Simulation summary

* Zr2FeCo3 intermetallic (space group R-3m, rhombohedral), (12-32)-oriented surface: r2SCAN work function Φ 3.81 eV